Crystal & Space group & System & Method & Result & lab value \\
\hline
famatinite-type Cu$_{3}$SbSe$_{4}$ & - & - & r2SCAN meta-GGA & modulus of elasticity in shear 24 GPa; E-modulus 63 GPa & shear modulus = 19 GPa (298 K), Young's modulus = 53 GPa (298 K) \\
Mg$_{2}$MnF$_{6}$ & #162 & start: HSE06 & spin-polarised G₀W₀@HSE06 (with r²SCAN+U's spin-orbit coupling added) & HSE06+G0W0 band gap with spin-orbit coupling 9.31 eV; exchange splitting of the conduction band minimum from G0W0 on top of HSE06 including spin-orbit coupling 0.00 eV; E(lowest empty d) − E$_{CBM}$ (G₀W₀/HSE06 + SOC) 2.37 eV & - \\
Bi$_{2}$Cu$_{4}$O$_{5}$ & #52 & - & r2SCAN meta-GGA & atomic volume 14.4 A^3/atom & - \\
Te2O5 & P21 & - & DD-r²SCANH with spin-orbit coupling & DD-r2SCANH minimum direct gap minus fundamental gap 0.20 eV & - \\
Mg$_{3}$Ni$_{7}$As$_{4}$(112) & #12 & spin polarisation off & r2SCAN meta-GGA & surface energy 1.09 J m-2 & - \\
Sc$_{2}$InN & #194 & - & the RPA on the bulk modulus (on r²SCAN's orbitals) & B$_{0}$ (RPA) 112 GPa & - \\
AgMgF3 & R-3c & - & the RPA on formation and cohesion (on r²SCAN's orbitals) & ACFDT-RPA formation energy -2.73 eV atom⁻¹; atomisation energy per atom within the random phase approximation (RPA) 3.99 eV atom⁻¹ & - \\
Tl6TeO12 & R-3 & - & r2SCAN meta-GGA & modulus of elasticity in shear 43 GPa; E-modulus 117 GPa & - \\
Pm$_{2}$RuGa$_{3}$ & #194 & - & r2SCAN meta-GGA & modulus of elasticity in shear 57 GPa; E-modulus 144 GPa & - \\
Sc$_{6}$MgNi$_{2}$ & #71 & - & r2SCAN meta-GGA & modulus of elasticity in shear 20 GPa; E-modulus 55 GPa & - \\
NaCuS$_{2}$(10$\bar{2}$) & #14 & - & r²SCAN+rVV10 & surface energy 0.40 J m-2 & - \\
PbY$_{2}$O$_{2}$ & #139 & - & r2SCAN meta-GGA & atomic volume 20.6 A^3/atom & - \\